Simulation summary

With harmonic transition-state theory on optB88-vdW//rev-vdW-DF2, we obtain for the reaction CHC* → C2* + H* on Al-terminated RuAl(100) (remark: the same calculation in rev-vdW-DF2 missed its lab check on barriers) a log10(k1/s⁻¹), forward step, T = 200 °C of 7.1, a log10(k1/s⁻¹), forward step, T = 300 °C of 8.1, a log10(k1/s⁻¹), forward step, T = 400 °C of 8.8 and a 300 °C reverse rate constant per site at unit coverages, log10(k/s⁻¹) of 8.7. With DFT-r2SCAN, we obtain for SiGe (F-43m) with Sn replacing 3.7% of the Si atoms (8.7×10²⁰ cm⁻³) (periodically doped ordered alloy, neutral impurities, r2SCAN cell parameters from before doping, excluding SOC) (remark: not checked against measurements) a number of itinerant carriers in the host bands per dopant of 0.00. With r2SCAN+rVV10, we obtain for wurtzite GaN with Er on 4.17% of the cation sites (stress-free, one quasi-random Ga46Er2N48 cell, lowest unconstrained path found for polarization reversal in 48 formula units) (remark: not checked against measurements) a ferroelectric switching barrier of 113.3 meV per formula unit. With DFT-HSE06, we obtain for a Nb-on-Hf substitution in tetragonal hafnium(IV) oxide (remark: less sure for a partly filled d or f shell; the host's gap may be too narrow; this method missed its lab check) a trap level Et − Ev (0/1+) of 4.05 eV, a trap depth Ec − Et (0/1+) of 2.26 eV, a trap level Et − Ev (1−/0) of 4.53 eV and a trap depth Ec − Et (1−/0) of 1.78 eV. Calculations on gaseous Se(NMe2)2 (name: bis(dimethylamido)selenium) with binary-encounter-Bethe (BEB) theory on Hartree-Fock orbitals with an ωB97M-V threshold (remark: not checked against measurements) yield a maximum of the total ionization cross section σ_ion(E) for electron collisions of 19.4 Å² and an electron kinetic energy at the ionisation cross-section peak (E_peak) of 72 eV. With B2GP-PLYP-D3(BJ)//ωB97X-D3(BJ), we obtain for the gas-phase dissociative electron attachment e⁻ + ZnEtBr → ZnEt + Br⁻ (remark: not checked against measurements) a thermochemical threshold at 0 K of 0.80 eV. With optB88-vdW//rev-vdW-DF2, we obtain for the reaction AlH(CH3)2Br* → AlH(CH3)Br* + CH3* on Al-terminated Al3Ti(110) (remark: the same calculation in rev-vdW-DF2 missed its lab check; the saddle is mainly another motion than the bond's breaking) an activation energy from the adsorbed reactant of 0.27 eV. With B3LYP-D4/C-PCM with no outer waters, we obtain for [Ni(C6H6O7)(H2O)3](aq) (octahedral, triplet, ligand bound by 1 alcohol OH and 2 carboxyl O, protonated at carboxyl O and coordinated alcohol O; ligand, in any protonation state: citrate) a highest harmonic frequency of 3826 cm-1. With rev-vdW-DF2//r2SCAN+rVV10, we obtain for the reaction MoF6 → MoF5* + F* at a full inhibitor layer of acetic acid (bound by AcOH → C2H3O2* + ½ H2; 7.4 per nm²) on clean (110) facet of W (slab cell with a surface area of 1.48 nm²) (remark: not checked against measurements; the inhibitors move aside, over an unknown barrier) a reaction energy with the products still adsorbed, referenced to the separated reactants of -0.04 eV. Calculations on the reaction Hf(acac)3* + F* + Sn(acac)2(g) → Hf(acac)4* + SnF(acac)(g) at a top Hf atom (originally bonded to 6 F) on non-crystalline HfF4 (A = 1.39 nm² per surface cell) with ωB97M-V//r2SCAN+rVV10 (remark: not checked against measurements; a state may be metastable; crowded by its periodic images; includes a rearrangement of the surface; one site of one small amorphous model) yield an energy change on ligand uptake of 0.64 eV. Calculations on an H atom (of a hydroxyl; nearest O at 0.993 and 1.77 Å; its O has Ga at 1.87 Å (which has 4 O), In at 2.27 Å (5 O)) at an O vacancy holding two H (charge +2; as one H on metal and a hydroxyl; the missing O was bonded to 3 In and 1 Ga; nearest metals In at 2.1 Å, In at 2.2 Å, Ga at 2.3 Å, In at 2.4 Å and Ga at 3.4 Å) in amorphous InGaZnO4 (a-InGaZnO4) with HSE06 on r2SCAN geometries (remark: such values missed their lab check, which had only other elements; a learned potential made the glass) yield a C_Q (e²qQ/h) of ²H of 0.216 MHz and an EFG tensor asymmetry of 0.01. With r2SCAN+rVV10, we obtain for a SrRuO3/t-BaTiO3 (P4mm)/SrRuO3 (001) junction with RuO2-terminated electrodes at zero bias (short circuit) (25 cation planes thick, ending in BaO, cubic perovskite SrRuO3 strained to fit the film, abrupt single-domain model, at the interface that the polarization points away from) (remark: not checked against measurements) a surface density of contacts between the film's O and the electrode's Ru of 6.4 per nm², a shortest O(film)–Ru(electrode) distance of 1.96 angstrom, a ⟨d⟩ of O(film)–Ru(electrode) contacts of 1.96 angstrom, a surface density of contacts between the film's Ba and the electrode's O of 25.4 per nm², a shortest Ba(film)–O(electrode) distance of 2.89 angstrom and a ⟨d⟩ of Ba(film)–O(electrode) contacts of 2.89 angstrom. Calculations on F-doped amorphous Ga-Zn-O (one F_O, Ga:Zn = 1:2) (charge -1, as a fluoride ion, with two electrons trapped near it, with F bonded to Zn at 2.13 Å, Zn at 2.13 Å, Zn at 2.25 Å) with DFT-r2SCAN (remark: a learned potential made the glass; in a larger cell the conduction band may take its electrons; the ion has left its site, so it's more like an interstitial near a neutral vacancy) yield a harmonic wavenumber of the highest localised defect vibration (host immobilised) of 265 cm-1 and a Bader charge on that F atom of -0.81 e. With ωB97X-D3(BJ), we obtain for an intermediate of the gas-phase ligand exchange NbCl5 + AlI3 → NbCl4I + AlClI2 (singlet, with both the old and the new bonds) a separation of the aluminum and chlorine atoms between which the reaction forms a bond of 2.23 angstrom and an Al-Cl Mayer bond order (bond formed by the reaction) of 0.74. With rev-vdW-DF2, we obtain for SiH4 adsorbed on Si-terminated tetragonal MoSi2(112) precovered with 14.5 F per nm² (1.24 nm² cell) (remark: the surface itself rearranges; the layer has a lower arrangement that the search missed; may include a further rebuilding of the surface) a sum of net atomic Bader charges over the adsorbate of 0.06 e, an adsorbate-induced work function change of -0.44 eV and a harmonic ν_max of the adsorbate of 2205 cm-1. With transition-state theory on optB88-vdW//r2SCAN+rVV10, we obtain for the reaction MoO2Cl2 → MoOCl2* + O* at a full inhibitor layer of acetylacetone (enol) (bound by Hacac → C5H7O2* + ½ H2; 3.3 per nm²) on bare Mo(110) (1.54 nm² cell, gas at 10 Pa) (remark: not checked against measurements; from a constrained structure, not a true saddle; the adsorbed precursor is ionized, so this holds only at about one per cell; the inhibitors move aside, over an unknown barrier; the product can fall back, so it assumes a further step that takes 1 s; the top may be a constrained point on the way into the layer; with estimated vibrations) a log₁₀ of the net reaction rate per surface site (s⁻¹) at 250 °C, side reactions ignored of -1.6, a log₁₀ of the net reaction rate per surface site (s⁻¹) at 400 °C, side reactions ignored of -2.4 and a log₁₀ of the net reaction rate per surface site (s⁻¹) at 550 °C, side reactions ignored of -4.5. With r2SCAN+rVV10, we obtain for one Rh atom on free-standing pristine monolayer h-BN, at 2% biaxial tension (at the transition state for passing through) a distance from the sheet's mid-plane of 0.08 angstrom, a Bader charge on the Rh atom of 0.05 e, a Hirshfeld moment on Rh of 0.69 μB, a N↑ − N↓ of 1 μB, a distance of closest approach between Rh and B atoms of 1.90 angstrom and a distance of closest approach between Rh and N atoms of 1.94 angstrom. With DFT-HSE06, we obtain for F on O's site next to a vacancy of Al in alpha-Al2O3 in R-3c (charge -1, spin 1/2, about C1 symmetry, nucleus: Al with 6 O at 1.83 to 1.99 Å, 1.93 Å from the atom with the most spin) (remark: the isotropic part lacks core polarization) a smallest-magnitude principal value of the ²⁷Al hyperfine tensor of -21.1 MHz, a ²⁷Al principal hyperfine constant Aii (middle in magnitude) of -24.7 MHz and a largest-magnitude principal component of A(²⁷Al) of -24.9 MHz. With DLPNO-CCSD(T)/CBS//B3LYP-D4 plus ωB97M-V/SMD solvation, we obtain for the aqueous cleavage of the Si-O bond of Si(OH)F2-OH by acid hydrolysis with H3O⁺ (3 further explicit waters, etchant at 1 mol/L, associative path) (remark: this method missed its lab check; probably too high, as the hydronium must stay beside the bond) a maximum Gibbs energy rise from the reactants or any minimum to a later transition state at 25 °C of 63.5 kJ mol⁻¹ and a base-10 logarithm of the per-bond Eyring rate in s⁻¹ at 25 °C and an etchant concentration of 1 mol L⁻¹ of 1.7. Calculations on the gas-phase dissociative electron attachment e⁻ + SiMe2Ph → SiMe2⁻ + Ph with PBE0-D3(BJ)//ωB97X-D3(BJ) (remark: not checked against measurements) yield a thermochemical threshold at 0 K of 2.77 eV. With HSE06 on r2SCAN geometries, we obtain for a Ga atom (bonded to 4 O; to 5 O without the defect; 3.79 Å from the defect) at interstitial H (charge -1; as H on metal; nearest metals Ga at 1.8 Å, In at 1.9 Å, Ga at 2.8 Å, In at 3.1 Å and In at 3.3 Å) in amorphous In-Ga-Zn oxide (In:Ga:Zn = 2:2:1) (remark: such values missed their lab check; a learned potential made the glass; usually not the lowest form at this charge) a gallium-71 quadrupolar coupling C_Q of 20.9 MHz. With ωB97M-V//ωB97X-D3(BJ), we obtain for gaseous VH4 (name: vanadium tetrahydride) (remark: not checked against measurements) a vertical ionization potential of 9.45 eV, an adiabatic ionization energy (AIE) including structural rearrangement of the cation of 6.44 eV, a VEA of 2.24 eV, an electron affinity E(optimized neutral) − E(optimized anion) of 2.55 eV and an anion VDE of 2.83 eV. Calculations on the reactant complex of the gas-phase reaction Zr(N(CH3)2)4 + Si(NH2)4 → Zr(NHSi(NH2)3)(N(CH3)2)3 + HN(CH3)2 (singlet; second reactant: a molecular model of an amino group; surface modeled: silicon nitride) with r2SCAN-D4//ωB97X-D3(BJ) (remark: not checked against measurements) yield a H − H(separated reactants) at 298 K of -56.1 kJ mol⁻¹. Calculations on the reaction Ni(CH2CHCH2)(Cp)* → Ni(cyclo[CCHCHCHCH])(CH2CHCH2)* + H* on Si-terminated NiSi2(111) precovered with 5.2 I per nm² (1.15 nm² cell) with rev-vdW-DF2 (remark: this method missed its lab check on clean surfaces' barriers; the surface itself rearranges; DFT didn't follow the whole path) yield an activation energy from the adsorbed reactant of 2.10 eV and a transition-state energy relative to the gas-phase reactant of 1.08 eV. Calculations on Ni(Me-amd)2 adsorbed on Ni(111) (Me-amd: N,N'-dimethylacetamidinate) with rev-vdW-DF2 (remark: this method missed its lab check) yield an energy of adsorption (negative = exothermic) of -3.37 eV and an E_f (vs. Ni(s), CH4(g), NH3(g), H2(g)) of 7.07 eV. Calculations on the N interstitial in wurtzite zinc monoxide (most stable configuration on the diffusion path) with DFT-PBEsol (remark: a rival form or path lies close; not checked against measurements) yield an Ω_rel for q = +1 with EF at the valence-band maximum of 14.3 Å3 and a relaxation volume (charge state +1, electron reservoir at the CBM) of 15.9 Å3. Calculations on one Kr atom in amorphous sp²-bonded BN with r2SCAN on r2SCAN+rVV10 geometries (remark: not checked against measurements; the glass is a bond-switching model) yield a median permeation barrier over 5 cells (highest point on the lowest-barrier path through the glass, relative to the free gas) of 5.07 eV and a median percolation barrier for diffusion through 5 glass cells, each measured from its deepest site of 4.99 eV. Calculations on the reaction O-H* + GaMe3 → O-GaMe2* + CH4 (first ligand exchange) on hydroxylated monoclinic ZrO2(-111), with 4.5 bridging OH per nm² (1.33 nm² cell) with rev-vdW-DF2//r2SCAN+rVV10 (remark: not checked against measurements) yield a ΔE_ads before reaction (negative if bound) of -1.05 eV, a reaction energy after desorption of the gaseous product, relative to the separated reactants of -0.89 eV, a reaction energy at the most stable site found, from separated reactants to separated products of -1.73 eV, an energy of the adsorbed products relative to the separated reactants, before desorption of -1.08 eV and an energy required to desorb the gaseous product of 0.19 eV. Calculations on Rh_6 on a bare (110)-oriented rutile TiO2 substrate (lowest-energy flat-lying configuration) with r2SCAN+rVV10 (remark: depends on the slab's thickness) yield a shortest Rh-Rh distance in the cluster of 2.52 angstrom, a minimum distance to surface O atoms of 2.03 angstrom, a cluster charge by Bader (QTAIM) partitioning of 1.01 e, a total Hirshfeld spin moment of the cluster of 5.6 μB and an adhesion energy relative to the free cluster frozen in its supported geometry (positive = bound) of 8.06 eV. With r2SCAN + Kubo-Greenwood on PBEsol geometries, we obtain for disorder due to antisite defects in titanium monoaluminide in P4/mmm, no. 123 (degree of long-range order η = 0.49, 1 for perfect order, 0 for a random alloy, no lattice vibrations, isotropic average) (remark: not checked against measurements) a residual resistivity ρ0 of 157 μΩ-cm. Calculations on the reaction [C6H6N]* + Hf(OtBu)4 → OtBu* + [C6H6N]Hf(OtBu)3 (Hf(OtBu)4 = tetrakis(tert-butoxo)hafnium) at a full inhibitor layer of aniline (bound by aniline → C6H6N* + ½ H2; 5.4 per nm²), less one molecule per cell, on clean (111) facet of Cu (slab cell with a surface area of 1.48 nm²) with r2SCAN+rVV10 (remark: not checked against measurements; a surface atom is drawn up, over an unknown barrier) yield a reaction energy with the products still adsorbed, referenced to the separated reactants of 1.87 eV and an overall energy change of reaction from isolated reactants to isolated products of 1.67 eV. Calculations on a Ga-on-C substitution in 3C-carborundum in F-43m, no. 216 (charge state -1, free-carrier scattering neglected) with r2SCAN + T-matrix and Boltzmann transport (remark: this method missed its lab check on dopants that give free carriers; the defect's scattering is probably a little low; may not be converged in the phonon mesh) yield a concentration of defects at which the phonon thermal conductivity at 300 K falls by 10% of 2.3e+18 per cm³ and a concentration of defects at which the phonon thermal conductivity at 300 K falls by 50% of 5.8e+19 per cm³.